- CaF2-type CoSi2, gold at the cobalt position, sublattice concentration 1/8: PBE D(E) averaged from about 0.4 eV below to about 0.4 eV above EF 0.275 states/eV per atom
- WC-type NTa, antimony at the tantalum position, sublattice concentration 1/18: PBEsol D(E) averaged from about 0.4 eV below to about 0.4 eV above EF 0.062 states/eV per atom
- Pt2Rh (space group No. 164), +1.5% biaxial epitaxial strain on (0001), i.e. {111} referred to the cubic parent cell: PBE (remark: doubtful: the average over energy may be far from the value at the Fermi level itself, and can even change the other way) D(E) averaged from about 0.4 eV below to about 0.4 eV above EF 1.659 states/eV per atom
- TaTiV2Si8 (space group C222): PBEsol D(E) averaged from about 0.4 eV below to about 0.4 eV above EF 0.390 states/eV per atom, enthalpy of mixing ΔH_mix from the F222 end members TiVSi4 and TaVSi4 -0.999 meV atom⁻¹
- C4Hf2NbTa (space group No. 12): r2SCAN D(E) averaged from about 0.4 eV below to about 0.4 eV above EF 0.277 states/eV per atom
- PdPt5GeSi5 (space group P4mm): r2SCAN D(E) averaged from about 0.4 eV below to about 0.4 eV above EF 0.165 states/eV per atom
- C2TaZr (space group No. 166), neutral zirconium-on-tantalum antisite, supercell of 28 atoms: PBEsol D(E) averaged from about 0.4 eV below to about 0.4 eV above EF 0.267 states/eV per atom
- AlBGaInSb4 (space group No. 8), lead at the gallium position, sublattice concentration 1/4: r2SCAN D(E) averaged from about 0.4 eV below to about 0.4 eV above EF 0.114 states/eV per atom
- AgCu5Sn2 (space group No. 25), cadmium at the tin position (site 1 of 2), Cd doping level: 25%: LDA D(E) averaged from about 0.4 eV below to about 0.4 eV above EF 0.276 states/eV per atom
- C2VZr (space group No. 166): optB88-vdW D(E) averaged from about 0.4 eV below to about 0.4 eV above EF 0.430 states/eV per atom
- As2LuNi4 (space group No. 136): PBE D(E) averaged from about 0.4 eV below to about 0.4 eV above EF 0.716 states/eV per atom
- B1 InN, neutral indium monovacancy, supercell of 32 atoms: LDA (remark: doubtful) D(E) averaged from about 0.4 eV below to about 0.4 eV above EF 0.376 states/eV per atom